DFT results

Calculations on Al substituting for Si (3-fold site) in SiSn in Ama2 (1 in 16) with DFT (PBEsol) yield an electronic density of states near the Fermi level (within about 0.4 eV) of 0.400 states/eV per atom.
Calculations on MnCrIr6Si8 in R3, #146 with DFT (LDA) yield an electronic density of states near the Fermi level (within about 0.4 eV) of 0.544 states/eV per atom, a spin polarization near the Fermi level of -7.08 % and a largest local magnetic moment (spin contribution) of 1.585 Bohr magnetons.
With DFT (PBEsol), we obtain for Fe on a lattice site in Ir (1 in every 27 substituted) an electronic density of states near the Fermi level (within about 0.4 eV) of 0.895 states/eV per atom, a spin polarization near the Fermi level of 4.33 %, a total spin moment per cell of 1.614 Bohr magnetons and a largest local magnetic moment (spin contribution) of 2.127 Bohr magnetons.
With DFT (PBEsol), we obtain for MnFeNi6 in Fm-3m an electronic density of states near the Fermi level (within about 0.4 eV) of 0.859 states/eV per atom, a spin polarization near the Fermi level of -22.33 % and a largest local magnetic moment (spin contribution) of 3.068 Bohr magnetons.
With DFT (PBEsol), we obtain for ZrTi3Mo4Si8 in C2, #5 an electronic density of states near the Fermi level (within about 0.4 eV) of 0.608 states/eV per atom.
Calculations on Cl incorporated on the Te sublattice (site 1 of 4) in NbWSe2Te2 in P3m1, #156 (1 in every 12 substituted) with DFT (PBE) (remark: doubtful: the average over energy may be far from the value at the Fermi level itself, and can even change the other way) yield an electronic density of states near the Fermi level (within about 0.4 eV) of 0.487 states/eV per atom.
With DFT (PBEsol), we obtain for a neutral Si-on-W antisite (site 2 of 3) in WSiC2 in P3m1 (48-atom cell) an electronic density of states near the Fermi level (within about 0.4 eV) of 0.341 states/eV per atom.
Calculations on Ag4Cu3Al in Pmm2 with DFT (PBEsol) yield an electronic density of states near the Fermi level (within about 0.4 eV) of 0.292 states/eV per atom.